DFT results

formula & space group & system & method & electron-phonon coupling λ \\
\hline
B3 Mo1 & R$\bar{3}$m, no. 166 & - & linear response in r²SCAN & 0.24 \\
Ca4 Si7 Zn1 & P$\bar{6}$m2, no. 187 & - & linear response in PBEsol & 0.79 \\
Be2 Ni1 Si1 Y2 & Pmm2, no. 25 & spin-orbit: if heavy & linear response in r²SCAN & 0.45 \\
Ca2Rh3In & R-3m & spin-orbit: if heavy & linear response in r²SCAN & 0.52 \\
B2 Pd3 & R$\bar{3}$c, no. 167 & spin-orbit: if heavy & linear response in r²SCAN & 0.31 \\
La1 Si2 & P6/mmm, no. 191 & - & linear response in PBEsol & 0.94 \\
SmNi2B2C & I4/mmm & - & linear response in r²SCAN & 0.43 \\
TiGe2 & P6222 & spin-orbit: if heavy & linear response in r²SCAN & 0.38 \\